RbGaGe4Se10 (Pc, No. 7) was studied in r2SCAN+rVV10, where its volumetric mass density equals 4.16 g/cm3, its formation energy with respect to competing phases equals 41 meV/atom and its atomisation energy per atom equals 3.43 eV atom⁻¹.

LiNiSn (P63/mmc, No. 194) was studied in r2SCAN+rVV10, where its volumetric mass density equals 6.82 g/cm3, its formation energy with respect to competing phases equals 32 meV/atom, its atomisation energy per atom equals 3.63 eV atom⁻¹ and its DOS(E_F) equals 0.35 per eV per atom.

Within r2SCAN+rVV10, Zr3Pd3CdAs2 (Imm2, No. 44) is found to have a volumetric mass density of 8.02 g/cm3, a formation energy with respect to competing phases of 241 meV/atom and an atomisation energy per atom of 5.04 eV atom⁻¹.

LuAlO3 (Pnma, No. 62) was studied in SCAN, where its volumetric mass density equals 8.42 g/cm3. In the lab, it shows a density of 8.34 g/cm³ (perovskite, single crystal).

Within r2SCAN, MnP-type ZrTe is found to have a volumetric mass density of 7.33 g/cm3, a formation energy with respect to competing phases of 25 meV/atom, an atomisation energy per atom of 4.99 eV atom⁻¹ and a DOS(E_F) of 0.37 per eV per atom.

Sc2Te3 (Fddd) was studied in r2SCAN+rVV10, where its volumetric mass density equals 5.29 g/cm3, its formation energy with respect to competing phases equals -51 meV/atom and its atomisation energy per atom equals 4.63 eV atom⁻¹. Measurements on Sc2Te3 (hexagonal) find a density of 5.29 g/cm³ (298 K). Measurements on Sc2Te3 (phase not stated) find a cohesive energy of 4.38 eV per atom (heats of formation).

Within r2SCAN+rVV10, NaCr4Ru(CO)20(C2HNF2)3(CN)F2 (P1) is found to have a volumetric mass density of 2.10 g/cm3 and an atomisation energy per atom of 5.45 eV atom⁻¹.

Within PBE0, Li31MnO8SeCl15 (P4mm) is found to have a volumetric mass density of 2.22 g/cm3 and a formation energy with respect to competing phases of 42 meV/atom.

Within r2SCAN+U, La16Ni8O33 (P-4) is found to have a volumetric mass density of 6.99 g/cm3, a formation energy with respect to competing phases of 15 meV/atom and a DOS(E_F) of 0.04 per eV per atom.

Ti3TaO3N (Pmm2) was studied in r2SCAN, where its volumetric mass density equals 7.63 g/cm3, its formation energy with respect to competing phases equals 47 meV/atom, its atomisation energy per atom equals 6.85 eV atom⁻¹ and its DOS(E_F) equals 0.10 per eV per atom.

Within r2SCAN, Sr20Ge11 (Amm2, No. 38) is found to have a volumetric mass density of 4.04 g/cm3, a formation energy with respect to competing phases of 36 meV/atom, an atomisation energy per atom of 3.16 eV atom⁻¹ and a DOS(E_F) of 0.22 per eV per atom.

Within r2SCAN, WAlC2 (P63/mmc, No. 194) is found to have a volumetric mass density of 9.91 g/cm3, a formation energy with respect to competing phases of 279 meV/atom, an atomisation energy per atom of 6.60 eV atom⁻¹ and a DOS(E_F) of 0.64 per eV per atom.

BaSn2Te2 (P-3m1, No. 164) was studied in r2SCAN+rVV10, where its volumetric mass density equals 4.93 g/cm3, its formation energy with respect to competing phases equals 160 meV/atom, its atomisation energy per atom equals 3.63 eV atom⁻¹ and its DOS(E_F) equals 0.07 per eV per atom.

Within r2SCAN, Pb3Sc4O12 (R3, No. 146) is found to have a volumetric mass density of 7.01 g/cm3, a formation energy with respect to competing phases of 31 meV/atom and an atomisation energy per atom of 5.52 eV atom⁻¹.

Within r2SCAN, Ta6Mo5Pt (Immm, No. 71) is found to have a volumetric mass density of 14.68 g/cm3, a formation energy with respect to competing phases of -28 meV/atom, an atomisation energy per atom of 7.11 eV atom⁻¹ and a DOS(E_F) of 0.45 per eV per atom.

Li2HgS2 (Pna21, No. 33) was studied in r2SCAN+rVV10, where its volumetric mass density equals 4.78 g/cm3, its formation energy with respect to competing phases equals 71 meV/atom and its atomisation energy per atom equals 2.96 eV atom⁻¹.

Within BEEF-vdW, Tm4Ir3Pt9 (Pm-3m) is found to have a volumetric mass density of 18.16 g/cm3, a formation energy with respect to competing phases of 47 meV/atom and a DOS(E_F) of 0.86 per eV per atom.

Within r2SCAN, BePdI4 (Ibam, No. 72) is found to have a volumetric mass density of 4.25 g/cm3, a formation energy with respect to competing phases of 24 meV/atom and an atomisation energy per atom of 2.61 eV atom⁻¹.

Within r2SCAN, La2AlRhO6 (R-3, No. 148) is found to have a volumetric mass density of 7.17 g/cm3 and an atomisation energy per atom of 6.38 eV atom⁻¹.

NiFeHfTi2Mo17S39 (P1, No. 1) was studied in r2SCAN, where its volumetric mass density equals 4.81 g/cm3, its atomisation energy per atom equals 4.82 eV atom⁻¹ and its DOS(E_F) equals 0.17 per eV per atom.

Cr4AlB5 (Cmcm, No. 63) was studied in r2SCAN, where its volumetric mass density equals 5.55 g/cm3, its formation energy with respect to competing phases equals 9 meV/atom, its atomisation energy per atom equals 5.23 eV atom⁻¹ and its DOS(E_F) equals 0.34 per eV per atom.

Within r2SCAN+U, Ca4NdV3O13 (P-3, No. 147) is found to have a volumetric mass density of 3.78 g/cm3 and a formation energy with respect to competing phases of 16 meV/atom.

Within PBEsol, BaTiN2 (P4/nmm) is found to have a volumetric mass density of 5.69 g/cm3 and a formation energy with respect to competing phases of -78 meV/atom.

Within r2SCAN, Mo3OTe3 (R-3, No. 148) is found to have a volumetric mass density of 6.70 g/cm3 and an atomisation energy per atom of 4.31 eV atom⁻¹.

Within r2SCAN, SnTa2O6 (C2/c, No. 15) is found to have a volumetric mass density of 8.20 g/cm3, a formation energy with respect to competing phases of -28 meV/atom and an atomisation energy per atom of 6.77 eV atom⁻¹.

BiTa7V7ReO40 (P1, No. 1) was studied in r2SCANh, where its volumetric mass density equals 4.90 g/cm3.

ZrFe4P2 (P42/mnm, No. 136) was studied in r2SCAN, where its volumetric mass density equals 6.98 g/cm3, its atomisation energy per atom equals 5.07 eV atom⁻¹ and its DOS(E_F) equals 0.55 per eV per atom.

TeI (P-3m1, No. 164) was studied in r2SCAN+D4, where its volumetric mass density equals 5.37 g/cm3. When TeI (β, C2/m) is measured, the density is 5.56 g/cm³ (single crystal, X-ray density, X-ray diffraction).

Within r2SCAN, Ti5AlSb3 (P63/mcm, No. 193) is found to have a volumetric mass density of 6.51 g/cm3, a formation energy with respect to competing phases of 0 meV/atom, an atomisation energy per atom of 4.41 eV atom⁻¹ and a DOS(E_F) of 0.59 per eV per atom.

SrPd7ClF15 (R3, No. 146) was studied in r2SCAN0, where its volumetric mass density equals 5.93 g/cm3 and its formation energy with respect to competing phases equals 37 meV/atom.

CsTa8B2Te8 (P4/m, No. 83) was studied in r2SCAN, where its volumetric mass density equals 8.59 g/cm3, its atomisation energy per atom equals 5.61 eV atom⁻¹ and its DOS(E_F) equals 0.429 per eV per atom.

Within r2SCAN, Ta2V3S8 (C2/m) is found to have a volumetric mass density of 5.41 g/cm3, a formation energy with respect to competing phases of 20 meV/atom and an atomisation energy per atom of 5.37 eV atom⁻¹.